Simulation summary

BaSrZr2O6 (space group P4/mmm), P4/mmm-type order, 33% pairs of dissimilar atoms / PBEsol (remark: doubtful: the cells may differ in a second way, such as a distortion that only some of them made, so their differences needn't come from the stated change) / calculated band gap: 3.16 eV
SnNBr, 2D sheet / WC / calculated band gap: 1.34 eV
CdSiSbCl (space group P3m1) / r²SCAN+rVV10 / calculated band gap: 0.00 eV
zinc-blende indium(III) phosphide, uniaxial ε_[110] = +1.5%, ε_⊥ = 0 / GLLB-SC / calculated band gap: 1.21 eV; vs lab value: unstrained InP (sphalerite, F-43m): band gap 1.35 eV (at Γ)
Cu2Ga2S3Se (space group C2), same cell size and shape as Cu2In2S3Se / PBE (remark: doubtful: the gap is so narrow that the bands may be crossed or inverted) / calculated band gap: 0.14 eV; vs lab value: unstrained CuGaS1.5Se0.5 (alloy, I-42d): optical gap 2.14 eV (temperature not clearly stated, probably 77 K, absorption)
YAlSi2O7 (space group C2/m), same cell size and shape as YScSi2O7 / revTPSS / calculated band gap: 4.06 eV
ScGaAlN3 (space group P3m1) / PBEsol / calculated band gap: 2.52 eV
TiMoSTe3 (space group P3m1), uniaxial ε_[0001] = -2.25%, ε_⊥ = 0 / PBE+D2 / calculated band gap: 0.00 eV
1T-platinum(IV) sulfide, under biaxial strain of -2.4% in the (0001) plane / HSE06@PBE / calculated band gap: 1.14 eV; vs lab value: unstrained PtS2 (P-3m1): band gap 0.95 eV (layer-type structure)
yttrium orthotantalate (YTaO4) (space group P-4m2) / PBE0@PBE / calculated band gap: 5.06 eV; vs lab value: YTaO4 (phase not stated): optical gap 5.1 eV (undoped, absorption and luminescence spectra)
PdPt2Ni (space group Pmmm), uniaxial ε_[010] = -3.6%, ε_⊥ = 0 / PBE / calculated band gap: 0.00 eV
ScInN2 (space group R-3m), +1.5% biaxial strain in the (0001) plane / PBE0 / calculated band gap: 3.88 eV